When oxygen vacancy (V_O) in the vicinity of the Al₂O₃/Al₀.₂₅Ga₀.₇₅N(0001) interface (2.7 Å into the amorphous Al2O3 from interface 1, the Ga face, (0001), of Al0.25Ga0.75N against Al2O3, total charge +2, reaction: H in the O vacancy + H on a nearby anion → the vacancy + H2) is calculated with DFT-r2SCAN (remark: one path at one site in one model; the products have a lower arrangement; only H's modes are counted, with one too many at the saddle; not checked against measurements), the zero-point energy correction to the forward activation energy, with hydrogen is -0.059 eV, the zero-point energy correction to the forward activation energy, with deuterium is -0.042 eV, the ΔE_ZPE,rev (H) is -0.022 eV, the change in reverse barrier height due to zero-point energy, D case is -0.016 eV, the change in reaction energy due to zero-point energy, for hydrogen is -0.037 eV and the ZPE correction to ΔE_rxn with D in place of H is -0.026 eV.
When a wurtzite Al₀.₈₆B₀.₁₄N(0001) film sandwiched between two Rh(111) electrodes under short-circuit boundary conditions (t = 8 cation layers, ordered zigzag chains of minority cations, fcc Rh strained to film, monodomain, abrupt interfaces, layers numbered along +P) is calculated with r2SCAN+rVV10 (remark: not checked against measurements), the average atoms-in-molecules (AIM) charge per cation in cation layer 1 is 2.36 e, the average atoms-in-molecules (AIM) charge per cation in cation layer 2 is 2.36 e, the average atoms-in-molecules (AIM) charge per cation in cation layer 3 is 2.36 e, the average atoms-in-molecules (AIM) charge per cation in cation layer 4 is 2.36 e, the average atoms-in-molecules (AIM) charge per cation in cation layer 5 is 2.36 e and the average atoms-in-molecules (AIM) charge per cation in cation layer 6 is 2.36 e.
When a Ga atom (bonded to 4 O; 3.80 Å from the defect) at an O vacancy holding two H (charge 0; as two H on metals; the missing O was bonded to 2 Ga and 1 Zn; nearest metals Ga at 1.8 Å, Ga at 1.9 Å, Zn at 2.4 Å, Zn at 2.6 Å and Ga at 3.4 Å) in Ga-Zn-O in the amorphous phase (Ga:Zn at. ratio 1:1) is calculated with HSE06 on r2SCAN geometries (remark: such values missed their lab check; a learned potential made the glass; includes a lasting rearrangement of the glass; the sign means little, as η is near 1), the C_Q(⁷¹Ga) is -10.1 MHz.
We ran HSE06 on r2SCAN geometries on an O atom (bonded to 1 In and 2 Zn; 3.93 Å from the defect) at interstitial H (charge -1; as a hydroxyl; nearest metals Zn at 2.4 Å, Zn at 2.5 Å, In at 2.9 Å, Zn at 3.0 Å and In at 3.1 Å) in In-Zn-O in the amorphous phase (In:Zn at. ratio 1:2) (remark: such values missed their lab check; a learned potential made the glass; it may ionize in a larger cell; metals trap two of the electrons, and in HSE06 such forms are almost never as stable as charge +1; includes a lasting rearrangement of the glass) and found that its ¹⁷O C_Q is 4.67 MHz.
We ran optB86b-vdW on r2SCAN geometries on interstitial Ge in RhSi (space group Pnma) (remark: not checked against measurements; it pushes an atom of Si off its site) and found that its heat of solution of Ge from bulk germanium is 2.78 eV.
We ran r2SCAN+rVV10 on a single Ni adatom on Mo(110) under 1.5% of biaxial tension (remark: not checked against measurements) and found that its Ea for hopping along the fast-diffusion direction is 0.417 eV.
We ran r2SCAN+rVV10 on a substitutional Cu impurity at the Ge site in cristobalite-like GeSe₂ (space group I4̄2d) (remark: this charge state isn't settled) and found that its net atomic charge of Cu from Bader analysis, defect charge state 0 is 0.50 e and its net atomic charge of Cu from Bader analysis, defect charge state -1 is 0.52 e.
When the reaction Ni* + 2 Cl* + 2 NH3(g) → Ni vacancy + Ni(NH2)2(g) + 2 HCl(g) at a top Ni atom (originally bonded to 5 Cl) on NiCl2(10-14) (1.44 nm² cell) is calculated with rev-vdW-DF2//r2SCAN+rVV10 (remark: r2SCAN+rVV10 missed its lab check on which materials etch; another spin state is close in energy; its electronic state is in doubt), the overall ΔE per removed atom is 4.46 eV.
We ran binary-encounter-Bethe (BEB) theory on Hartree-Fock orbitals with an ωB97M-V threshold on gaseous LaH(NMe2)2 (name: bis(dimethylamido)hydridolanthanum) (remark: not checked against measurements) and found that its σ_ion (total, electron impact, 8 eV) is 0.0855 Å², its σ_ion (total, electron impact, 10 eV) is 1.01 Å², its σ_ion (total, electron impact, 12 eV) is 2.40 Å², its σ_ion (total, electron impact, 15 eV) is 4.70 Å², its σ_ion (total, electron impact, 20 eV) is 9.25 Å² and its σ_ion (total, electron impact, 30 eV) is 15.6 Å².
When the 18 Zn atoms in amorphous In-Ga-Zn oxide (In:Ga:Zn = 1:2:1) (defect-free, quenched sample 6) is calculated with DFT-r2SCAN (remark: such values missed their lab check; a learned potential made the glass), the mean absolute C_Q(⁶⁷Zn) (all sites) is 21.7 MHz, the average magnitude of C_Q(⁶⁷Zn) for the 13 Zn atoms bonded to 4 O is 24.1 MHz and the average magnitude of C_Q(⁶⁷Zn) for the 5 Zn atoms bonded to 5 O is 15.7 MHz.
We ran r2SCAN + harmonic transition-state theory on a regular Ge-Ge bond near the interface of GeO2 on Ge(001) (1.1 Å into the Ge from interface 1, total charge 0, reaction: Ge-Ge + HCl → Ge-Cl + H-Ge) (remark: one path at one site in one model; may include a change elsewhere in the stack; an end point may not be fully relaxed; only H's modes are counted; no tunnelling; not checked against measurements) and found that its forward kinetic isotope effect, kH/kD, at 125 °C is 2.7 and its forward kinetic isotope effect, kH/kD, at 400 °C is 1.9.
We ran optB88-vdW//rev-vdW-DF2 on NiCp adsorbed on Si-terminated NiSi2(111) precovered with 15.6 Ni per nm² (1.15 nm² cell) (remark: the same calculation in rev-vdW-DF2 missed its lab check on clean surfaces; it binds differently on the clean surface) and found that its E_ads − E_ads(clean surface), positive if weaker is 0.08 eV.
We ran PBE0-D3(BJ)//ωB97X-D3(BJ) on the gas-phase dissociative electron attachment e⁻ + La(OH)(OiPr)2 → La(OiPr)2⁻ + OH (remark: not checked against measurements) and found that its thermochemical onset at 0 K is 4.35 eV.
When the prereaction complex for gas-phase formation of Sc(NH₂)₃ and HCl from Sc(NH₂)₂Cl and NH₃ by protonolysis (singlet state) is calculated with ωB97M-V//ωB97X-D3(BJ) (remark: not checked against measurements), the ΔH(298 K) relative to separated reactants is -115.7 kJ mol⁻¹.
When the system of one F atom and a single unsupported 1H-MoS₂ sheet without defects is calculated with transition-state theory on rev-vdW-DF2 on r2SCAN+rVV10 geometries (remark: not checked against measurements; bonds of the sheet break open; the atom probably desorbs more easily than it passes; rough, by a factor of ten or more; no tunnelling), the base-10 logarithm of the through-sheet barrier-crossing rate in s⁻¹ (from the landing position, 25 °C) is -41.4 and the base-10 logarithm of the through-sheet barrier-crossing rate in s⁻¹ (from the landing position, 400 °C) is -11.8.
We ran HSE06 on r2SCAN geometries on a Ga atom (bonded to 4 O; 3.19 Å from the defect) at an O vacancy (charge 0; the missing O was bonded to 1 In and 3 Ga; nearest metals Ga at 1.5 Å, Ga at 2.0 Å, Ga at 2.4 Å, In at 2.5 Å and Ga at 3.2 Å) in amorphous In-Ga-Zn-O (In:Ga:Zn = 1:4:1) (remark: such values missed their lab check; a learned potential made the glass) and found that its C_Q(⁷¹Ga) is 17.1 MHz.